Formula & Space group & observed & Theory & Result \\
\hline
beta-germanium disulfide & P2$_{1}$/c & GeS2 (amorphous): shear modulus 6.06 GPa (glass, listed for glass transition range), Young's modulus 20 GPa & r2SCAN+rVV10 & shear modulus 11 GPa; Young's modulus 27 GPa \\
nickel orthovanadate (Ni$_{3}$V$_{2}$O$_{8}$) & P4$_{3}$32 & Ni3V2O8 (Cmce): density 4.86 g/cm³ (powder, X-ray density, X-ray and neutron diffraction) & r2SCAN+U & density 4.83 g/cm³; energy above competing phases 15 meV/atom \\
Cd$_{2}$TeSe & P3m1 & - & r2SCAN+rVV10 & density 5.70 g/cm³; energy above competing phases 21 meV/atom; cohesive energy 2.57 eV/atom \\
wurtzite MgTe & P63mc & band gap 3.49 eV (β, wurtzite, direct) & G0W0 with spin-orbit coupling & theoretical band gap 3.82 eV \\